Task: estimate the DFT (r2SCAN) result for O vacancy close to the GaN(0001)/Al2O3 interface (2.7 Å into the amorphous Al2O3 from interface 1, the Ga face, (0001), of GaN against Al2O3, at a site bonded to 3 Al) (remark: one site in one model; one charge is only metastable; a nearby site is lower; a lower state of another sort isn't counted; the carrier is trapped on other atoms nearby; not converged with the cell's size; the same calculation in HSE06 missed its lab check).
Answer: ε(+1/0) − E_VBM, GaN 2.42 eV